First-principles data

PBEsol ΔSCF on r2SCAN+rVV10 geometries gives a C atom (bonded to 3 H and C; one of 6 alike) of intact adsorbed SiH2(NHtBu)2 on dehydrated amorphous SiO2 surface exposing strained silicon atoms and bearing 1.4 free OH groups per square nanometer (surface coverage 0.69 nm⁻²) (remark: its lab check passed, but had no case like this; one small patch, and a learned potential made the glass; the surface is metastable, as it has a lower form) a core-level C 1s binding energy (from the vacuum level of the adsorbate-free surface, calibrated to one measured line) of 290.77 eV.
PBEsol ΔSCF on r2SCAN+rVV10 geometries gives a C atom (bonded to 2 H, C and Al, and to Ti of the surface) of intact adsorbed AlEt3 on bare anatase TiO2(101) (coverage 0.86 per nm²) (remark: its lab check passed, but had no case like this; at best metastable, as a reacted form is lower) a core-level C 1s binding energy (from the vacuum level of the adsorbate-free surface, calibrated to one measured line) of 288.85 eV.
RPBE ΔSCF on r2SCAN+rVV10 geometries gives a C atom (in C3H8N; bonded to 2 H, N and C) of the adsorbed product of the step Zr(NEtMe)4 → Zr(NEtMe)3* + NEtMe* on bare (100) face of TiN (surface coverage 0.86 nm⁻²) (remark: its lab check passed, but had no case like this; the product may have lower forms; the hole is probably overscreened in this small cell) a core-level C 1s binding energy (from the Fermi level, calibrated to one measured line) of 286.32 eV.
HSE06 ΔSCF on r2SCAN+rVV10 geometries predicts that a C atom (in C9H21O3Ti; bonded to 3 H and C; one of 6 alike) of the adsorbed product of the step O-H* + Ti(OiPr)4 → O-Ti(OiPr)3* + iPrOH on hydroxylated monoclinic HfO2(001), with 7.6 bridging OH per nm² (coverage 0.95 per nm²) (remark: its lab check passed, but had no case like this; the product may have lower forms) has a core-level C 1s binding energy (from the vacuum level of the adsorbate-free surface, calibrated to one measured line) of 289.82 eV.
HSE06 ΔSCF on r2SCAN+rVV10 geometries gives a C atom (bonded to 2 H, O and C; one of 4 alike) of intact adsorbed Hf(OEt)4 on amorphous Al2O3 with 7.2 OH per nm² (coverage 0.45 per nm²) (remark: its lab check passed, but had no case like this; one small patch, and a learned potential made the glass; the surface is metastable, as it has a lower form; a bond of the surface opens) a core-level C 1s binding energy (from the vacuum level of the adsorbate-free surface, calibrated to one measured line) of 290.88 eV.
RPBE ΔSCF on r2SCAN+rVV10 geometries predicts that a C atom (bonded to 3 H and Si; one of 3 alike) of intact adsorbed SiMe3(OH) on Ru(0001), with a quarter layer of O in hcp hollows (2×2) (coverage 0.99 per nm²) (remark: its lab check passed, but had no case like this; the hole is probably overscreened in this small cell) has a core-level C 1s binding energy (from the Fermi level, calibrated to one measured line) of 284.13 eV.
r2SCAN ΔSCF on r2SCAN+rVV10 geometries predicts that a C atom (bonded to 3 H and Si; C-Si 1.86 Å) of intact adsorbed SiMe3Cl on bare (10-10)-oriented β-Si3N4 surface (surface coverage 0.76 nm⁻²) (remark: its lab check passed, but had no case like this; at best metastable, as a reacted form is lower) has a core-level C 1s binding energy (from the vacuum level of the adsorbate-free surface, calibrated to one measured line) of 291.02 eV.
r2SCAN ΔSCF on r2SCAN+rVV10 geometries predicts that a C atom (bonded to 2 O and C, and to Ta of the surface) of intact adsorbed acetic acid on clean Ta(110) surface (surface coverage 0.81 nm⁻²) (remark: at best metastable, as a reacted form is lower) has a core-level C 1s binding energy (from the Fermi level, calibrated to one measured line) of 287.12 eV.
HSE06 ΔSCF on r2SCAN+rVV10 geometries predicts that a C atom (in C3H9Si; bonded to 3 H and Si; one of 2 alike) of reacted SiMe3Cl (split into C3H9Si (on Cu and O) and Cl (on Cu)) on bare (111) face of Cu2O (surface coverage 0.81 nm⁻²) (remark: its lab check passed, but had no case like this; another termination may be more stable; the surface is metastable, as it has a lower form; includes a rearrangement of the slab; other products may be lower) has a core-level C 1s binding energy (from the vacuum level of the adsorbate-free surface, calibrated to one measured line) of 289.18 eV.
RPBE ΔSCF on r2SCAN+rVV10 geometries predicts that a C atom (in C3H10NSi; bonded to 3 H and Si; one of 3 alike) of reacted SiMe3(NHSiMe3) (split into C3H9Si (on Si) and C3H10NSi (on Si)) on bare NiSi(010), in the setting Pnma, whose b is the shortest axis (coverage 0.44 per nm²) (remark: its lab check passed, but had no case like this; the thin slab distorts; the surface is metastable, as it has a lower form; other products may be lower; a charge-transfer final state, so the main line may lie higher) has a core-level C 1s binding energy (from the Fermi level, calibrated to one measured line) of 284.39 eV.
RPBE ΔSCF on r2SCAN+rVV10 geometries gives a C atom (bonded to H and 2 C, and to Mo of the surface; one of 2 alike) of intact adsorbed MgCp2 on bare Mo(110) (coverage 0.89 per nm²) (remark: its lab check passed, but had no case like this; partly dissociated, with a bond stretched by over 18%) a core-level C 1s binding energy (from the Fermi level, calibrated to one measured line) of 284.07 eV.
r2SCAN ΔSCF on r2SCAN+rVV10 geometries predicts that a C atom (bonded to H, C and Co, and to 3 Cu of the surface) of intact adsorbed dicobalt hexacarbonyl tert-butylacetylene on clean Cu(111) surface (surface coverage 0.67 nm⁻²) (remark: its lab check passed, but had no case like this; partly dissociated, with a bond stretched by over 18%) has a core-level C 1s binding energy (from the Fermi level, calibrated to one measured line) of 283.34 eV.
r2SCAN ΔSCF on r2SCAN+rVV10 geometries predicts that a C atom (bonded to H and 2 C) of intact adsorbed hexafluoroacetylacetone (enol) on bare In0.5Ga0.5As(110) (coverage 0.69 per nm²) (remark: its lab check passed, but had no case like this; the alloy is an ordered stand-in) has a core-level C 1s binding energy (from the vacuum level of the adsorbate-free surface, calibrated to one measured line) of 289.16 eV.
HSE06 ΔSCF on r2SCAN+rVV10 geometries predicts that a C atom (in C2H5O; bonded to 2 H, O and C) of the adsorbed product of the step OH* + EtOH → OEt* + H2O on OH-covered β-Ga2O3(010) (terminal hydroxyl density 5.8 nm⁻², bridging hydroxyl density 5.8 nm⁻²) (surface coverage 0.73 nm⁻²) (remark: its lab check passed, but had no case like this; the product may have lower forms) has a core-level C 1s binding energy (from the vacuum level of the adsorbate-free surface, calibrated to one measured line) of 290.99 eV.
r2SCAN ΔSCF on r2SCAN+rVV10 geometries predicts that a C atom (in C6H18N3Ti; bonded to 3 H and N; one of 6 alike) of the adsorbed product of the step O-H* + Ti(NMe2)4 → O-Ti(NMe2)3* + HNMe2 on hydroxyl-covered monoclinic ZrO2(-111) with a bridging OH density of 4.5 × 10¹⁴ cm⁻² (surface coverage 0.75 nm⁻²) (remark: its lab check passed, but had no case like this; the product may have lower forms) has a core-level C 1s binding energy (from the vacuum level of the adsorbate-free surface, calibrated to one measured line) of 289.99 eV.